{"formula": "wurtzite GaN", "sg": "P63mc, #186", "case": "nearest-neighbor Cd_Ga–Cd_Ga pair", "xc": "r2SCAN", "(+1/0) thermodynamic transition level above the valence band edge [eV]": -0.13, "(0/-1) thermodynamic transition level above the valence band edge [eV]": 0.26, "(-1/-2) thermodynamic transition level above the valence band edge [eV]": 0.98}
{"formula": "triclinic Na4GeO4", "sg": "P-1, #2", "case": "H_i", "xc": "r²SCAN with HSE06 band edges", "N_unpaired (q = +1)": 0.00, "N_unpaired (q = 0)": 1, "N_unpaired (q = -1)": 0.00}